| Formula | Theory | Height of Nb relative to the top atomic plane of the clean surface [Å] | off-site relaxation distance of niobium [Å] | Shortest Nb–Mo distance [Å] | net Bader charge of Nb [e] | Maximum displacement of the host atoms [Å] |
|---|---|---|---|---|---|---|
| Nb in place of one Si atom 3.2 Å below the Si-terminated Mo3Si(110) surface | rev-vdW-DF2 | -3.15 | 0.08 | 2.69 | 0.57 | 0.14 |